Formula & Space group & Theory & Result \\
\hline
AuAlSn & P4/nmm & r2SCAN & Im ε_inter at ħω = 3 eV 12; Im ε_inter at ħω = 5 eV 3.8 \\
CaPd₂Sn & No. 166 & r2SCAN & Im ε_inter at ħω = 0.5 eV 7.3; Im ε_inter at ħω = 0.75 eV 4.9; Im ε_inter at ħω = 1 eV 8.5; Im ε_inter at ħω = 1.25 eV 5.5; Im ε_inter at ħω = 1.5 eV 3.9; Im ε_inter at ħω = 2 eV 3.9 \\
La₂Ir₅B₄ & No. 69 & r2SCAN & Im ε_inter at ħω = 3 eV 14; Im ε_inter at ħω = 5 eV 9.6 \\
Ba3Cd2Sb4 & C2/m & r2SCAN+rVV10 & Im ε_inter at ħω = 0.5 eV 1.1; Im ε_inter at ħω = 0.75 eV 1.2; Im ε_inter at ħω = 1 eV 1.8; Im ε_inter at ħω = 1.25 eV 2.0; Im ε_inter at ħω = 1.5 eV 2.7; Im ε_inter at ħω = 2 eV 9.1 \\
Ba₃Zn₈In₃ & No. 71 & r2SCAN & Im ε_inter at ħω = 0.5 eV 84; Im ε_inter at ħω = 0.75 eV 61; Im ε_inter at ħω = 1 eV 45; Im ε_inter at ħω = 1.25 eV 39; Im ε_inter at ħω = 1.5 eV 33; Im ε_inter at ħω = 2 eV 20 \\
ZrPd₂ & No. 139 & r2SCAN & Im ε_inter at ħω = 3 eV 16; Im ε_inter at ħω = 5 eV 11 \\
Sr₂Au₅Ga₃ & No. 115 & r2SCAN & Im ε_inter at ħω = 0.5 eV 33; Im ε_inter at ħω = 0.75 eV 44; Im ε_inter at ħω = 1 eV 49; Im ε_inter at ħω = 1.25 eV 34; Im ε_inter at ħω = 1.5 eV 24; Im ε_inter at ħω = 2 eV 16 \\
La₅ZnSe₄ & No. 87 & r2SCAN+rVV10 & Im ε_inter at ħω = 0.5 eV 45; Im ε_inter at ħω = 0.75 eV 37; Im ε_inter at ħω = 1 eV 30; Im ε_inter at ħω = 1.25 eV 19; Im ε_inter at ħω = 1.5 eV 11; Im ε_inter at ħω = 2 eV 5.7 \\